DFT results

ligand-exchange reaction MoF6 + Al(N(CH3)2)3 → Mo(N(CH3)2)F5 + Al(N(CH3)2)2F in the gas phase | ωB97X-D3(BJ) | entropy change of the reaction at 298 K and 1 bar: 53.3 J/(mol K) | vibrational zero-point term in Δ_rH: -1.2 kJ/mol
InGaZnO4 quenched into the amorphous state at 270 K ps⁻¹, 24 In atoms, defect-free quenched configuration #3 | r2SCAN (remark: such values missed their lab check, which had only other elements; a learned potential made the glass) | average magnitude of the ¹¹⁵In quadrupole coupling constant C_Q over all In atoms: 222 MHz | site-averaged magnitude of the ¹¹⁵In NMR quadrupolar coupling C_Q (12 sites with 5 O in the first coordination shell): 248 MHz | site-averaged magnitude of the ¹¹⁵In NMR quadrupolar coupling C_Q (12 sites with 6 O in the first coordination shell): 195 MHz
amorphous 3:2:1 indium-gallium-zinc oxide, O atom (neighbours Ga at 1.84 Å (which has 4 O), Ga at 1.88 Å (4 O), Zn at 2.02 Å (5 O); H at 2.22 Å; 2.22 Å from the defect) at interstitial H (charge 0; as H on metal; nearest metals Zn at 1.7 Å, Zn at 2.3 Å, Ga at 2.9 Å, Ga at 3.2 Å and Ga at 3.3 Å) | r2SCAN (remark: a learned potential made the glass; the structure isn't a minimum in HSE06; this form is never the stable one in HSE06) | s-projected atomic spin population (PAW sphere): 0.005 electrons | p component of the local spin magnetization in the PAW sphere: 0.092 electrons
Ce-doped polar orthorhombic (Pca2_1) ZrO2 with Ce on 6.25% of cation sites, the dopants filling adjacent cation planes normal to the polar phase's c axis in turn, unstressed, Zr30Ce2O64 simulation cell, uniform polarization switching through a tetragonal intermediate structure | LDA (remark: not checked against measurements) | ΔE_sw (switching barrier): 23.7 meV per formula unit | reaction energy of polarization switching, E_final − E_initial, without dopant rearrangement: 0.0 meV per formula unit | ferroelectric polarization P_s along c, half of the total reversal 2P_s: 53.0 μC cm⁻²
H2S adsorbed on bare bixbyite-structured In2O3(111), non-dissociative adsorption, θ = 0.56 nm⁻² | r2SCAN+rVV10 (remark: at best metastable, as a reacted form is lower in r2SCAN+rVV10) | shortest adsorbate–surface S–In distance: 2.82 Å | shortest hydrogen bond donated by the adsorbate's S-H group, H···O distance: 2.29 Å | largest change in S-H bond length on adsorption: 0.013 Å
3-atom tantalum nucleus on the surface of monolayer WSe2, most stable cluster geometry obtained, surface reaction not included | PBEsol (remark: the same calculation in r2SCAN+rVV10 missed its lab check; rests on an intact structure that is metastable against reacting with the surface) | binding energy per atom relative to isolated adatoms (positive = bound): 2.68 eV | adatom detachment energy (one atom, final state an isolated adatom): 4.93 eV
a-Al2O3 (7.2 OH/nm²), bis(cyclopentadienyl)cobalt adsorbed, surface cell area 1.11 nm², p = 10 Pa | transition-state theory on rev-vdW-DF2//r2SCAN+rVV10 (remark: not checked against measurements; one patch of a glass that a learned potential made; the slab has a lower form) | log10 θ_mol,eq (fractional, non-reactive) at 250 °C: -6.4
Cd-doped m-ZrO2 (P21/c), 6.25 cat% Cd, with 3.12% compensating O vacancies, cell and ions relaxed to zero stress, single Zr30Cd2O62 SQS cell | LDA (remark: not checked against measurements) | one third of the trace of the optical dielectric tensor: 5.21
tantalum ruthenium telluride (TaRuTe4) in Pmn21, r2SCAN-relaxed structure, a < b < c | LAK + Boltzmann transport with a constant relaxation time (remark: the same calculation in r2SCAN missed its lab check on Hall coefficients for a constant mean free path; without dispersion, so weakly bound layers or chains may lie too far apart; a component's sign depends on the scattering that is assumed; so anisotropic that a polycrystal's value can lie far from the mean) | ordinary R_H (B ∥ a, B → 0, 295 K): 70.1 ×10⁻¹⁰ m³/C | low-field ordinary Hall constant at 295 K for a field applied along the b direction (positive if hole-like): 13.4 ×10⁻¹⁰ m³/C | ordinary Hall resistivity per unit field ρ_H/B at 295 K for weak B along c (negative for electron-like conduction): -3.21 ×10⁻¹⁰ m³/C | ordinary R_H at 295 K (low-field limit, directional average, negative if electron-like): 26.8 ×10⁻¹⁰ m³/C
Ce-doped polar orthorhombic (Pca2_1) HfO2 with Ce on 6.25% of cation sites, the dopants filling adjacent cation planes normal to the polar phase's c axis in turn, uniform P → −P switching, polar ↔ spacer layer conversion, unstressed Hf30Ce2O64 cell | r2SCAN (remark: not checked against measurements) | reaction energy of polarization switching, E_final − E_initial, without dopant rearrangement: -0.9 meV per formula unit | ferroelectric polarization P_s along c, half of the total reversal 2P_s: 49.5 μC cm⁻²
the gas-phase dissociative ionization e⁻ + Sb(CF3)3 → Sb(CF3)2 + CF3⁺ + 2 e⁻ | r2SCAN-D4//ωB97X-D3(BJ) (remark: not checked against measurements) | minimum energy thermochemically required for the reaction at 0 K: 11.29 eV
OH- and NH-terminated β-Si3N4(0001) (6.0 OH/nm², 6.0 NH/nm²), reaction N-H* + Hf(NMe2)4 → N-Hf(NMe2)3* + HNMe2 (Hf(NMe2)4 = tetrakis(dimethylamido)hafnium), surface cell area 1.50 nm², p = 10 Pa | transition-state theory on r2SCAN+rVV10 (remark: this method missed its lab check on sticking probabilities; an upper limit; from a constrained structure, not a true saddle; other bonds change too; the final products' energy is unknown; the product isn't quite the equation's; the slab has a lower form; with estimated vibrations) | log10 of the net turnover frequency in s⁻¹ at 150 °C, neglecting competing reactions: 0.5 | log10 of the net turnover frequency in s⁻¹ at 250 °C, neglecting competing reactions: -0.2 | log10 of the net turnover frequency in s⁻¹ at 350 °C, neglecting competing reactions: -0.6 | log10 of the net turnover frequency in s⁻¹ at 450 °C, neglecting competing reactions: -0.9
SiH3Cl on the Si/Ti-terminated (0001) surface of Ti5Si3 | rev-vdW-DF2 (remark: this method missed its lab check on binding energies; the program warned about an electronic state) | ΔG_ads (harmonic approximation, 200 °C, 10 Pa): -1.40 eV | ΔG_ads (harmonic approximation, 300 °C, 10 Pa): -1.15 eV | ΔG_ads (harmonic approximation, 400 °C, 10 Pa): -0.89 eV
monoclinic hafnium(IV) oxide, Ru interstitial (Ru_i), M_tot = 0 μ_B at q = 0, M_tot = 1 μ_B at q = -1, metastable state at q = -1 | DD-r2SCAN (remark: one charge is never the lowest (negative U); such values missed their lab check) | E_rel (q = 0, from the q = -1 geometry): 0.62 eV | Huang–Rhys factor in charge state 0, starting from the geometry of charge state -1: 17 | effective phonon energy ħΩ in charge state 0, along the 0/-1 configuration coordinate: 25 meV | E_rel (q = -1, from the q = 0 geometry): 0.54 eV | Huang–Rhys factor in charge state -1, starting from the geometry of charge state 0: 14 | effective phonon energy ħΩ in charge state -1, along the 0/-1 configuration coordinate: 24 meV
palladium zinc phosphide (Pd5ZnP) in P4/mmm | RPBE + Boltzmann transport (remark: the same calculation in r2SCAN missed its lab check) | phonon-limited electrical resistivity along a at 673 K: 36.1 μΩ cm | ρ_ph along the c axis at 673 K: 30.3 μΩ cm | directionally averaged electron-phonon resistivity at 673 K: 33.9 μΩ cm
bare silicon (001) wafer surface, 2×1 reconstructed, reaction SiH2Cl2(g) → SiH2Cl* + Cl* (dissociative adsorption; the two halves go to the two atoms of one dimer) at whichever two nearby dimer atoms give the lowest path (bare Si and bare Si), surface cell area 2.36 nm² | r2SCAN+rVV10 | R(Si-Si) in the transition-state geometry, new bond: 2.89 Å | transition-state interatomic distance of the Cl–Si bond made in the reaction: 2.34 Å | TS bond length of the Si–Cl bond that is cleaved: 2.19 Å | lower bound on ν‡ (imaginary mode, absolute value): 57 cm^-1
Ru(acac)2(CO)2 adsorbed on Ru/Si-terminated CsCl-type RuSi(110), acac: acetylacetonate | RPBE//rev-vdW-DF2 (remark: the same calculation in rev-vdW-DF2 missed its lab check) | E_ad (negative = bound): 1.44 eV | formation energy (reference phases: Ru(s), CH4(g), H2O(g), H2(g)): 17.90 eV
a-SiO2 (4.1 OH/nm²), reaction O-[C5H13O2Si]* + Hf(NEtMe)4 → O-Hf(NEtMe)3* + [C5H13O2Si]NEtMe (Hf(NEtMe)4 = tetrakis(ethylmethylamido)hafnium) at a full inhibitor layer of trimethoxy(propyl)silane (bound by Si(nPr)(OMe)3 + H* → SiC5H13O2* + CH4O; 2.8 per nm²), less one molecule per cell,, surface cell area 1.45 nm², p = 10 Pa | transition-state theory on ωB97M-V//r2SCAN+rVV10 (remark: not checked against measurements; crowded by its periodic images; one patch of a glass that a learned potential made; the slab has a lower form; with estimated vibrations) | log10(k/s⁻¹) from the adsorbed state at 250 °C: -11.8
one Mg atom adsorbed on bare β-Mo2N-type tetragonal W2N(001) | rev-vdW-DF2 (remark: the same calculation in r2SCAN+rVV10 missed its lab check on barriers; the surface is metastable, as it has a lower form) | hopping diffusion barrier E_hop along the lowest-barrier direction: 0.452 eV
amorphous indium-zinc oxide (1:3 In:Zn), O atom (bonded to 2 In and 1 Zn; to 2 In and 2 Zn without the defect; 2.22 Å from the defect) at an O vacancy (charge +2; the missing O was bonded to 3 In and 1 Zn; nearest metals In at 2.0 Å, In at 2.2 Å, In at 2.6 Å, Zn at 2.8 Å and Zn at 2.9 Å) | r2SCAN (remark: not checked against measurements; a learned potential made the glass; includes a lasting rearrangement of the glass; without the cell's charged background, about 0.2 eV higher per unit of positive charge; with the core hole its sign may differ) | O 1s binding energy shift in the initial-state approximation, relative to the O mean in the pristine film: 0.00 eV | initial-state oxygen 1s core-electron binding energy minus that of the same atom without the defect: -0.17 eV
the gas-phase silylation HfF4 + SiH2Cl2 → Hf(SiHCl2)F3 + HF | PBE0-D3(BJ)//ωB97X-D3(BJ) (remark: not checked against measurements; the saddle lies below the separated products) | enthalpy barrier at 298 K with respect to the free reactants on the singlet potential energy surface: 185.9 kJ/mol
amorphous 1:1:2 indium-gallium-zinc oxide, Ga atom (neighbours O at 1.87, 1.95, 1.95 and 1.98 Å; H at 1.72 Å; nearest metal Zn at 2.90 Å; 1.72 Å from the defect) at interstitial H (charge -1; as H on metal; nearest metals Ga at 1.7 Å, In at 1.9 Å, Zn at 2.7 Å, In at 3.1 Å and Zn at 3.2 Å) | r2SCAN ΔSCF (remark: not checked against measurements; a learned potential made the glass; usually not the lowest form at this charge; without the cell's charged background, about 0.2 eV higher per unit of positive charge) | Ga 2p core-level shift (CLS) from the mean Ga binding energy in the pristine film: 0.01 eV
gas-phase reaction SiH2(NHtBu)2 → SiH(NHtBu) + tBuNH2 | transition-state theory on ωB97M-V//PBE0-D3(BJ) (remark: not checked against measurements) | decadic logarithm of k∞ in s⁻¹ at a temperature of 200 °C: -19.2 | decadic logarithm of k∞ in s⁻¹ at a temperature of 300 °C: -13.5 | decadic logarithm of k∞ in s⁻¹ at a temperature of 400 °C: -9.5
gas-phase dissociation tBuOH⁺ → (CH3)2COH⁺ + CH3, parent molecule: tert-butanol | ωB97M-V//ωB97X-D3(BJ) (remark: not checked against measurements) | dissociation energy (T = 0 K): 0.06 eV